Simulation summary

gas-phase reaction V(NMe2)4 → VH(NMe2)3 + MeN=CH2
functional: ωB97M(2)//PBE0-D3(BJ)
remark: not checked against measurements
one-step activation enthalpy at 298 K: 197.1 kJ/mol

gas-phase abstraction Ru(CH2CHCHCH2)(PhEt) + CH3 → Ru(cyclo[C(CHCH3)CHCHCHCHCH])(CH2CHCHCH2) + CH4, PhEt: ethylbenzene
functional: ωB97M-V//ωB97X-D3(BJ)
remark: this method missed its lab check on activation energies
enthalpy barrier at 298 K with respect to the free reactants on the doublet potential energy surface: 38.2 kJ/mol

gas-phase reaction PH2(iPr) → PH3 + propene
functional: PBE0-D3(BJ)
remark: not checked against measurements
one-step activation enthalpy at 298 K: 271.3 kJ/mol
Δ‡S (one step, 298 K, 1 bar): 3 J/(mol K)

protonolysis reaction WOCl4(g) + N2H4(g) → WO(NH2NH)Cl3(g) + HCl(g)
functional: PBE0-D3(BJ)//ωB97X-D3(BJ)
remark: the same calculation in ωB97M-V missed its lab check on activation energies
activation enthalpy at 298 K relative to the separated reactants on the singlet surface: -19.2 kJ/mol